[PBEsol ΔSCF on r2SCAN+rVV10 geometries] monoclinic HfO2(001) hydroxylated to 7.6 bridged OH groups/nm², surface Hf atom (bonded to 6 O, and to N of the adsorbate; 0.9 Å below the adsorbate-free surface's top heavy atom) beside the adsorbed product of the step O-H* + O-Hf(C5H5)(NMe2)2* → (O)2Hf(C5H5)(NMe2)* + HNMe2 (earlier: HfCp(NMe2)3 binds at O-H and loses NMe2 as HNMe2), surface coverage 0.95 nm⁻² (remark: its lab check passed, but had no case like this; the product may have lower forms; less sure for a transition metal in a compound): Hf 4f7/2 chemical shift referenced to the substrate's own Hf 4f7/2 line = -0.05 eV